compound; system; theory; remark; result
dried amorphous SiO₂ surface exposing strained silicon atoms and bearing 1.4 free OH groups per square nanometer; "band of the Si-O stretch of OH bonded to Si (mixed with the motion of the slab's own bonds; one mode per cell) at the reacting site before the step O-H* + HfCl4 → O-HfCl3* + HCl, 1.5 nm² supercell"; r²SCAN+rVV10; one small patch, and a learned potential made the glass; "mean bond distance of the stretching bonds 1.622 Å; Cartesian force constant of the bonded pair projected onto the bond axis 28.1 eV/Å²; weight of the assigned motion in the band 63 %"
H–Si(111) (one Si–H bond per surface Si); "band of the C-H stretch of CH2 bonded to C and N (the higher in wavenumber of 2 such; 3 modes per cell) at the reacting site after the step Si-H* + Hf(NEtMe)4 → Si-Hf(NEtMe)3* + HNEtMe, 1.2 nm² supercell"; r²SCAN+rVV10; the product may have lower forms; "mean bond distance of the stretching bonds 1.095 Å; Cartesian force constant of the bonded pair projected onto the bond axis 29.0 eV/Å²"
β-Si₃N₄(0001) with 6.0 NH₂/nm² and 6.0 NH/nm²; "band of the N-H stretch of hydrogen-bonded NH bonded to two Si (the higher in wavenumber of 2 such; one mode per cell) at the reacting site after the step N-H* + SiH2I2 → N-SiH2I* + HI, 1.5 nm² supercell"; rev-vdW-DF2; the product may have lower forms; mean bond distance of the stretching bonds 1.037 Å